DFT results

formation of MoO(SiH2ClO)ClI2 from MoO2I2 and SiH2Cl2 via gas-phase addition / r2SCAN-D4//ωB97X-D3(BJ) (remark: not checked against measurements) / enthalpic barrier at 298 K from infinitely separated reactants along the singlet reaction path: 63.7 kJ/mol
YNiGe (Pnma, no. 62), r2SCAN-relaxed structure, b < a < c / LAK + Boltzmann transport with a constant mean free path (remark: the same calculation in r2SCAN missed its lab check) / Hall carrier concentration nH at 295 K (from the magnitude of the mean RH): 2.49 ×10²² cm⁻³ / μ_Hall/ℓ (T = 295 K, MFP ℓ in nm): 1.55 cm2/V·s
ZnInGaO4 (R3m), Ba on Zn's site / DD-RSH-CAM / lowest value of q among the stable charge states: 0.00 e
isolated neutral Ne–Hf diatomic system, lowest electronic state found, unrestricted calculation / scalar-relativistic ωB97M-V (remark: unlike r2SCAN's) / number of unpaired electrons (nα − nβ) at r = 0.9 Å: 2 / number of unpaired electrons (nα − nβ) at r = 1 Å: 2 / number of unpaired electrons (nα − nβ) at r = 1.1 Å: 2 / number of unpaired electrons (nα − nβ) at r = 1.2 Å: 2 / number of unpaired electrons (nα − nβ) at r = 1.3 Å: 2 / number of unpaired electrons (nα − nβ) at r = 1.4 Å: 2
HfO2/SiO2 (IL)/Si(110), Si atom (bonded to 3 Si at 2.30 to 2.32 Å; 0.0 Å from the defect's centre; 1.1 Å into the Si from the Si/SiO2 interface at the channel's upper face) at a Si dangling bond (backed by three Si, a centre of the Pb family) (charge +1; 1.1 Å into the Si from the Si/SiO2 interface at the channel's upper face) in a stack / HSE06 (remark: one small model of the interface) / ground-state Si partial charge from intrinsic atomic orbitals: 0.12 e
β-Ga2O3, substitutional carbon impurity at the oxygen site (C_O), at the O site with 3 Ga neighbors (average distance 1.91 Å), spin moment 0 μB in the +4 charge state and 1 μB in the +3 charge state, with the +4 charge state in a metastable structure / DD-r2SCAN (remark: it has rearranged away from the named sites; one charge is never the lowest (negative U); an unsure charge correction; such values missed their lab check) / Eem for electron capture at q = +4 (vertical, if radiative): 1.09 eV / vertical defect-to-conduction-band transition energy, initial charge +3: 4.35 eV
a Ge dangling bond (backed by three Ge) near the interface of SiO2 on Ge(001), 1.1 Å into the Ge from interface 2, total charge 0, reaction: Ge• + H2 → Ge-H + H / r2SCAN+rVV10 (remark: one path at one site in one model; the end was held apart, and is no minimum; a doubtful saddle; no saddle lies above both ends; not checked against measurements) / reverse reaction barrier: 0.00 eV
AbC CbA-stacked bilayer ZrSe2 with antiparallel layer orientation, layers pressed together at 8 GPa, registry given from bottom to top, anions as capital letters / optB86b-vdW (remark: not checked against measurements; sensitive to the choice of valence shells) / relative enthalpy H_rel (reference: AbC AcB stacking): 345.18 meV per unit cell / vertical separation between the closest atomic planes of neighboring layers: 2.994 Å
wurtzite AlN (P63mc, no. 186), substitutional arsenic impurity at the aluminum site (As_Al), q = +2, defect density 1×10²⁰ cm⁻³, without phonon-carrier scattering, orientational average / r2SCAN + T-matrix and Boltzmann transport (remark: this method missed its lab check on dopants that give free carriers; the defect's scattering is probably a little low) / LTC at 300 K with the defect modelled solely by changes in interatomic force constants: 284 W m⁻¹ K⁻¹
electron ionization of gaseous Ru(CO)2(PF3) with neutral loss of Ru(CO)2 to leave PF3⁺ and 2 free electrons / PBE0-D3(BJ)//ωB97X-D3(BJ) (remark: not checked against measurements) / 0 K thermochemical threshold energy: 12.82 eV
the gas-phase ion-pair formation e⁻ + SiHFBrI → SiFBrI⁺ + H⁻ + e⁻ / PBE0-D3(BJ)//ωB97X-D3(BJ) (remark: not checked against measurements) / 0 K thermochemical threshold energy: 10.82 eV
Si (Fd-3m, no. 227), ordered alloy with carbon at a site fraction x = 1/32 on the silicon sublattice, neutral Si31C supercell, space group I-43m, uniaxial tension along [111], all other stress components relaxed / RPBE (remark: past the peak, where the crystal may have given way) / true stress at 12.5% tensile strain: 14.0 GPa
OH-terminated amorphous HfO2 (6.7 OH nm⁻²), F atom (bonded to C, and to Hf of the surface) of intact adsorbed CHF3, coverage 0.84 × 10¹⁴ cm⁻² / PBEsol ΔSCF on r2SCAN+rVV10 geometries (remark: its lab check passed, but had no case like this; one small patch, and a learned potential made the glass) / BE(F 1s) relative to E_vac of the surface prior to adsorption (single-line experimental calibration): 693.00 eV
a-In-Zn-O (cation ratio In:Zn = 5:1), O atom (bonded to 3 In and 1 Zn; 2.63 Å from the defect) at an O vacancy holding two H (charge +2; as one H on metal and a hydroxyl; the missing O was bonded to 4 In and 1 Zn; nearest metals Zn at 2.0 Å, In at 2.3 Å, In at 2.6 Å, In at 2.7 Å and In at 2.8 Å) / r²SCAN (remark: such values missed their lab check; a learned potential made the glass) / ¹⁷O quadrupole coupling constant (C_Q): -1.89 MHz / quadrupolar asymmetry parameter ηQ: 0.63
the gas-phase dissociation SeO2F → SeOF + O / ωB97M-V//ωB97X-D3(BJ) (remark: not checked against measurements) / 0 K bond dissociation energy: 2.36 eV
isolated neutral Fe–Pb diatomic system, lowest-energy electronic state found / scalar-relativistic r2SCAN / energy difference ΔE between the second-lowest and lowest electronic configurations found at a separation of 1 Å: 0.48 eV / energy difference ΔE between the second-lowest and lowest electronic configurations found at a separation of 1.1 Å: 0.56 eV / energy difference ΔE between the second-lowest and lowest electronic configurations found at a separation of 1.2 Å: 0.04 eV / energy difference ΔE between the second-lowest and lowest electronic configurations found at a separation of 1.3 Å: 0.27 eV / energy difference ΔE between the second-lowest and lowest electronic configurations found at a separation of 1.4 Å: 0.10 eV / energy difference ΔE between the second-lowest and lowest electronic configurations found at a separation of 1.5 Å: 0.35 eV
second transition state (TS2) in the mechanism by which HF cleaves the Si–Sn bond of Si(OH)3-SnH3 (a cluster representing SiGeSn) in water, 3 further explicit waters, etchant at 1 mol/L, associative path; at this point: Si-Sn breaks / B3LYP-D4/C-PCM / Si–Sn distance to the leaving group: 3.057 Å / modulus of the imaginary frequency ωi: 93 cm⁻¹
LuZn3 (Pnma, no. 62), r2SCAN-relaxed structure, b < a < c / r²SCAN / (ρ₀λ)_a, constant mean free path: 15.2 ×10⁻¹⁶ Ω m² / product of bulk resistivity and electron mean free path for current along b, with constant mean free path: 12.8 ×10⁻¹⁶ Ω m² / (ρ₀λ)_c, constant mean free path: 24.8 ×10⁻¹⁶ Ω m² / constant-mean-free-path ρλ (harmonic mean over the three principal axes): 16.3 ×10⁻¹⁶ Ω m²
4H-SiC, substitutional molybdenum impurity at the silicon site (Mo_Si), most stable configuration of each charge state / DD-r2SCAN (remark: not checked against measurements) / relaxation volume of the defect with charge +1, electron chemical potential at the VBM: 6.0 Å³ / relaxation volume for q = +1, EF at the CBM: 6.4 Å³ / dΔE_f/dε for (001) in-plane biaxial strain (positive in tension), q = +1, εF = 0 at the VBM: -231 meV/% / lowest slope of formation energy vs. tensile strain among defect orientations, uniaxial stress along [100], charge +1, Fermi level at the valence band maximum: -99 meV/% / max ∂E_form/∂ε for [100] uniaxial stress, tension positive, maximum taken over orientations, charge state q = +1, εF = VBM: -78 meV/%
wurtzite BeO, substitutional magnesium impurity at the beryllium site (Mg_Be), [defect] = 1×10²⁰ cm⁻³, q = -2, ignoring scattering from mobile carriers / r2SCAN + T-matrix and Boltzmann transport (remark: this method missed its lab check on dopants that give free carriers; the defect's scattering is probably a little low) / ⟨τph-def⁻¹⟩ at 3 THz: 160 ns⁻¹ / ⟨τph-def⁻¹⟩ at 4 THz: 380 ns⁻¹ / ⟨τph-def⁻¹⟩ at 6 THz: 160 ns⁻¹ / ⟨τph-def⁻¹⟩ at 8 THz: 290 ns⁻¹ / ⟨τph-def⁻¹⟩ at 12 THz: 230 ns⁻¹ / ⟨τph-def⁻¹⟩ at 16 THz: 250 ns⁻¹
a-Si:H with 10 at.% H (H12Si108 model), reaction Si-Si + NH3 → Si-NH2 + H-Si of one molecule with one Si-Si bond, at one 2.45 Å bond picked for a low product, with the attacked Si bonded to 1 H and 3 Si, and the leaving Si to 4 Si at angles of 109°, 119° and 122° to the bond, with the molecule beside it, before it reacts / r2SCAN+rVV10 (remark: a learned potential made the glass; other bonds change too) / d(Si_attacked–Si_leaving): 2.47 Å / distance between the attacked Si and the N of the molecule: 3.64 Å / interatomic distance between the reacting molecule's N and the migrating H: 1.02 Å / internuclear distance r from the migrating H to the leaving-group Si: 5.87 Å
aqueous-phase Si–C bond cleavage by H2O in a SiF3-CH3 cluster model of low-k organosilicate glass, associative mechanism, in pure water, 2 extra water molecules treated explicitly / ωB97M-V/SMD//B3LYP-D4 (remark: this method missed its lab check) / gas-phase electronic term ΔE‡_gas of the Gibbs energy of activation at 25 °C: 102.5 kJ/mol / solvation part of ΔG_act (continuum model, T = 25 °C): 1.6 kJ/mol / zero-point correction to the Gibbs free energy barrier at 25 °C: 3.7 kJ/mol / thermal enthalpy term in the activation free energy at 25 °C: -6.9 kJ/mol / entropy correction (-TΔS) to the Gibbs activation energy at 25 °C: 56.7 kJ/mol
AlH3(a) → AlH2(a) + H(a) on the Al-terminated (110) face of Al3Ti / r2SCAN+rVV10//rev-vdW-DF2 (remark: the same calculation in rev-vdW-DF2 missed its lab check) / activation energy from the adsorbed reactant: 0.32 eV / apparent activation energy relative to the gas-phase reactant: -1.88 eV
amorphous oxide with a metal composition of In:Ga:Zn = 1:1:2, O atom (of a hydroxyl; neighbours Ga at 1.94 Å (which has 4 O), Zn at 2.05 Å (4 O), Zn at 2.21 Å (5 O); H at 0.998 Å; 1.0 Å from the defect) at interstitial H (charge +1; as a hydroxyl; nearest metals Ga at 2.4 Å, Zn at 2.5 Å, Zn at 2.6 Å, Zn at 2.8 Å and Ga at 2.9 Å) / LAK ΔSCF on r2SCAN geometries (remark: a learned potential made the glass; without the cell's charged background, about 0.2 eV higher per unit of positive charge) / oxygen 1s core-level binding energy minus its mean value in the film without defects: 1.93 eV
adsorbate-free Pd(111), Cl atom (bonded to 3 Pd of the surface) of the adsorbed product of the step MoO2Cl2 → MoO2Cl* + Cl*, coverage 0.95 × 10¹⁴ cm⁻² / PBEsol ΔSCF on r2SCAN+rVV10 geometries (remark: its lab check passed, but had no case like this; the product may have lower forms) / Cl 2p3/2 core-level binding energy (CLBE, Fermi-level reference, aligned to one measured peak): 198.10 eV
gaseous Hf(OMe)4(NCMe)⁺, doublet, cation of: (acetonitrile)tetramethoxohafnium / ωB97X-D3(BJ) / widest O–Hf–O angle: 121 deg
second transition state in the aqueous cleavage of the Si-O bond of Si(CH3)2(CH2OC(O)(C(CH3)(=CH2)))-OCH3 by OH⁻, 3 further explicit waters, etchant at 1 mol/L, associative path; at this point: Si-O breaks / ωB97M-V/SMD//B3LYP-D4 / Si(central)–O(leaving) Wiberg index: 0.16 / q_IAO(central Si): 1.52 e / q_IAO(leaving O): -0.72 e
a-HfO2/a-In2O3 stack, Hf atom (bonded to 6 O at 2.03 to 2.12 Å; 2.8 Å into the amorphous HfO2 from the interface) in a stack / HSE06 ΔSCF (remark: atoms' shifts narrowly missed their lab check; one small model of the interface; the frozen core made Hf's shifts 21% too large in test molecules) / ΔEB(Hf 4f) referenced to the average line position inside the a-HfO2 layer: -0.58 eV
NH2- and H-covered (10-10) face of GaN (one NH2 on each topmost gallium, one H on each topmost nitrogen), etch step *Ga + *NH2 + HBr(g) → *Ga-Br + NH3(g) (HBr turning NH2 into NH3), 0.99 nm² slab model / HSE06-D3(BJ)//r2SCAN+rVV10 (remark: not checked against measurements) / E_rxn (non-interacting products minus non-interacting reactants): -1.20 eV / overall reaction energy at the best site identified (reactants and products both separated): -1.34 eV
gas-phase ion-pair formation e⁻ + As(iPr)Cl2 → As(iPr)Cl⁺ + Cl⁻ + e⁻ / PBE0-D3(BJ)//ωB97X-D3(BJ) (remark: not checked against measurements) / 0 K thermochemical threshold energy: 7.69 eV
gaseous Zr(MeCp)2(OMe)⁺, singlet, cation of: methoxobis(methylcyclopentadienyl)zirconium / ωB97X-D3(BJ) / zero-point energy correction: 7.308 eV
stack of α-In2Se3-type Ga2Se3 (fourfold side down), α-In2Se3-type Ga2Se3 (fourfold side up) and α-In2Se3-type Ga2Se3 (fourfold side up) (bottom to top) in AbBcA BaCcB CbAaC stacking, stacking notation starts at the bottom, capitals mark anions / r2SCAN+rVV10 (remark: not checked against measurements) / layer 2 character of the conduction-band minimum (bottom layer = 1): 3 % / layer 3 character of the conduction-band minimum (bottom layer = 1): 97 %